First-principles data

Calculations on the gas-phase dissociation ZnMe(NC4H8)⁺ → ZnMe⁺ + NC4H8 (ligand: pyrrolidino) with ωB97M-V//ωB97X-D3(BJ) (remark: not checked against measurements) yield a ΔE_diss(0 K) of 3.12 eV.
Calculations on the gas-phase dissociation Fe(C4H6)⁻ → Fe⁻ + 1,3-C4H6 (ligand: butadiene) with ωB97M-V//ωB97X-D3(BJ) (remark: not checked against measurements; unsure, as CCSD(T) disagrees; a ground state's spin is unsure; spin-contaminated) yield a ΔE_diss(0 K) of 1.24 eV.
Calculations on the gas-phase fragmentation pathway [LiH]⁻ → [H]⁻ + Li with ωB97M-V//ωB97X-D3(BJ) (remark: not checked against measurements; more diffuse functions might bind the anion more) yield a ΔE_diss(0 K) of 1.87 eV.
Calculations on the gas-phase dissociation RuMe(CO)⁺ → RuMe⁺ + CO with ωB97M-V//ωB97X-D3(BJ) (remark: not checked against measurements; a ground state's spin is unsure) yield a ΔE_diss(0 K) of 1.95 eV.
Calculations on the unimolecular gas-phase decomposition of the rearranged RuH₂(CO) monocation to RuH(CO) + H⁺ with ωB97M-V//ωB97X-D3(BJ) (remark: not checked against measurements; a ground state's spin is unsure) yield a ΔE_diss(0 K) of 8.36 eV.
With ωB97M-V//ωB97X-D3(BJ), we obtain for the reaction AlClBr₂⁺(g) → AlBr₂(g) + Cl⁺(g) (remark: not checked against measurements) a ΔE_diss(0 K) of 7.40 eV.
Calculations on the gas-phase dissociation Ge(O)Me2⁺ → Ge(O)Me⁺ + CH3 with ωB97M-V//ωB97X-D3(BJ) (remark: not checked against measurements) yield a ΔE_diss(0 K) of 2.15 eV.
Calculations on the gas-phase dissociation MoO2Cl(OiPr)⁺ → MoO2Cl⁺ + OiPr with ωB97M-V//ωB97X-D3(BJ) (remark: not checked against measurements; the ion is at best metastable) yield a ΔE_diss(0 K) of 3.40 eV.
With ωB97M-V//ωB97X-D3(BJ), we obtain for the gas-phase dissociation Mn(allyl)2⁻ → Mn(allyl)⁻ + allyl (remark: not checked against measurements; a ground state's spin is unsure) a ΔE_diss(0 K) of 2.03 eV.
Calculations on the gas-phase dissociation WF6(PMe3)⁻ (in loosely held pieces) → WF5(PMe3) + F⁻ with ωB97M-V//ωB97X-D3(BJ) (remark: not checked against measurements) yield a ΔE_diss(0 K) of 3.42 eV.
Calculations on the gas-phase dissociation MoOCl(OMe)⁺ → MoOCl + OCH3⁺ (rearranged) with ωB97M-V//ωB97X-D3(BJ) (remark: not checked against measurements) yield a ΔE_diss(0 K) of 2.93 eV.
Calculations on the fragmentation of gaseous CrBr₃⁺ to CrBr₂⁺ and a neutral Br atom with ωB97M-V//ωB97X-D3(BJ) (remark: not checked against measurements; unsure, as CCSD(T) disagrees; a ground state's spin is unsure; spin-contaminated) yield a ΔE_diss(0 K) of 1.61 eV.
Calculations on the fragmentation of gaseous PdOF⁺ to PdO⁺ and a neutral F atom with ωB97M-V//ωB97X-D3(BJ) (remark: not checked against measurements) yield a ΔE_diss(0 K) of 1.46 eV.
Calculations on the gas-phase dissociation SiF3(SMe)⁻ (in loosely held pieces) → SiF3 + SMe⁻ with ωB97M-V//ωB97X-D3(BJ) (remark: not checked against measurements) yield a ΔE_diss(0 K) of 2.94 eV.
With ωB97M-V//ωB97X-D3(BJ), we obtain for the reaction VCl₂⁺(g) → VCl(g) + Cl⁺(g) (remark: not checked against measurements) a ΔE_diss(0 K) of 8.58 eV.
Calculations on the fragmentation of gaseous ZrHF⁺ to ZrH⁺ and a neutral F atom with ωB97M-V//ωB97X-D3(BJ) (remark: not checked against measurements) yield a ΔE_diss(0 K) of 6.28 eV.
With ωB97M-V//ωB97X-D3(BJ), we obtain for the gas-phase dissociation SH(NEtMe)⁻ (in loosely held pieces) → S(NEtMe) + H⁻ (remark: not checked against measurements) a ΔE_diss(0 K) of 2.31 eV.
With ωB97M-V//ωB97X-D3(BJ), we obtain for the gas-phase dissociation SiMe2(OH)⁻ → SiMe2⁻ + OH (remark: not checked against measurements) a ΔE_diss(0 K) of 4.85 eV.
Calculations on the gas-phase dissociation SiCpMe2⁺ → SiMe2⁺ + Cp with ωB97M-V//ωB97X-D3(BJ) (remark: not checked against measurements) yield a ΔE_diss(0 K) of 4.24 eV.
Calculations on the gas-phase reaction TeH(SH)⁻ → TeH⁻ + SH with ωB97M-V//ωB97X-D3(BJ) (remark: not checked against measurements) yield a ΔE_diss(0 K) of 1.16 eV.
Calculations on the gas-phase reaction TiCl₃(NH₂)⁻ → TiCl₃⁻ + NH₂ with ωB97M-V//ωB97X-D3(BJ) (remark: not checked against measurements; unsure, as CCSD(T) disagrees) yield a ΔE_diss(0 K) of 3.47 eV.
With ωB97M-V//ωB97X-D3(BJ), we obtain for the gas-phase dissociation VMe2⁻ → VMe⁻ + CH3 (remark: not checked against measurements) a ΔE_diss(0 K) of 2.37 eV.
Calculations on the fragmentation of gaseous CoCl(CO)₃⁺ to Co(CO)₃⁺ and a neutral Cl atom with ωB97M-V//ωB97X-D3(BJ) (remark: not checked against measurements; a ground state's spin is unsure) yield a ΔE_diss(0 K) of 2.26 eV.
With ωB97M-V//ωB97X-D3(BJ), we obtain for the gas-phase dissociation InMe(SiH3)⁻ → In(SiH3) + CH3⁻ (remark: not checked against measurements) a ΔE_diss(0 K) of 2.86 eV.
Calculations on the gas-phase dissociation TiF4(PMe3)⁺ (in loosely held pieces) → TiF3(PMe3) + F⁺ with ωB97M-V//ωB97X-D3(BJ) (remark: not checked against measurements) yield a ΔE_diss(0 K) of 14.67 eV.
Calculations on the gas-phase dissociation Si(OMe)3(O2CH)⁺ → Si(OMe)3 + O2CH⁺ (rearranged) with ωB97M-V//ωB97X-D3(BJ) (remark: not checked against measurements) yield a ΔE_diss(0 K) of 3.41 eV.
With ωB97M-V//ωB97X-D3(BJ), we obtain for the gas-phase dissociation RhCp(N2)⁺ → Rh(N2)⁺ + Cp (remark: not checked against measurements; far from the other functionals) a ΔE_diss(0 K) of 3.75 eV.
With ωB97M-V//ωB97X-D3(BJ), we obtain for the gas-phase reaction HfF₂(NH₂)⁻ → HfF₂⁻ + NH₂ (remark: not checked against measurements) a ΔE_diss(0 K) of 4.31 eV.
Calculations on the gas-phase dissociation Al(OMe)3⁻ → Al(OMe)2 + OCH3⁻ with ωB97M-V//ωB97X-D3(BJ) (remark: not checked against measurements; the ion is at best metastable) yield a ΔE_diss(0 K) of 3.44 eV.
With ωB97M-V//ωB97X-D3(BJ), we obtain for RuF(CO)₂⁻(g) → Ru(CO)₂(g) + F⁻(g) (remark: not checked against measurements; unsure, as CCSD(T) disagrees) a ΔE_diss(0 K) of 3.89 eV.
Calculations on the gas-phase dissociation NHtBu⁻ → tBu + NH⁻ (parent molecule: tert-butylaminyl radical) with ωB97M-V//ωB97X-D3(BJ) (remark: not checked against measurements) yield a ΔE_diss(0 K) of 3.72 eV.
With ωB97M-V//ωB97X-D3(BJ), we obtain for the gas-phase fragmentation pathway [ReS]⁻ → [S]⁻ + Re (remark: not checked against measurements; includes a large, rough spin-orbit shift) a ΔE_diss(0 K) of 3.63 eV.